PET-OMat-S+D3(BJ) (machine-learned potential) gives marcasite-type ruthenium diantimonide (space group Pnnm, no. 58) (biaxially strained by +2% in the (001) plane) (remark: without LO-TO splitting) a top optical phonon of 232 cm-1. DFT-PBE predicts that CsNaTe (space group P4/nmm, no. 129) (at the lattice parameters of CsNaSe) (remark: without LO-TO splitting) has a top optical phonon of 201 cm-1.